Simulation summary

| Formula | Symmetry | Functional | Result |
|---|---|---|---|
| O1-NiO2 | P-3m1 | r²SCAN+rVV10 | atomic volume 9.6 Å³ per atom |
| LaFeIrSi2 | I-4m2 | r2SCAN meta-GGA | formation enthalpy -0.80 eV/atom |